Computed values

HfF₄ in amorphous form, reaction Hf(TMEDA)* + 4 F* → Hf vacancy + HfF4(TMEDA)(g) (TMEDA = tetramethylethylenediamine) at a top Hf atom (originally bonded to 6 F), periodic surface cell, 1.39 nm² in area
functional: HSE06-D3(BJ)//r²SCAN+rVV10
remark: not checked against measurements; one site of one small amorphous model
E_des(etch product): 2.93 eV